Simulation summary

a-InGaZnO4 (cooling rate 270 K/ps), O atom (bonded to 2 In and 1 Ga; 3.62 Å from the defect) at an O vacancy holding one H (charge -1; as H on metal; the missing O was bonded to 2 In and 2 Ga; nearest metals Ga at 1.8 Å, Ga at 2.3 Å, In at 2.5 Å, Zn at 3.4 Å and In at 3.5 Å) by HSE06 on r2SCAN geometries (remark: such values missed their lab check; a learned potential made the glass; the structure isn't a minimum in HSE06; it may ionize in a larger cell; metals trap two of the electrons, and in HSE06 such forms are almost never as stable as charge +1; includes a lasting rearrangement of the glass) => quadrupole coupling C_Q of ¹⁷O 5.06 MHz